Computed values

Calculations on substitutional indium on the germanium site (In_Ge) in Cu2GeS3 (No. 44) (1 in 5) with DFT-HSE06 yield a substitution energy of -0.3 eV.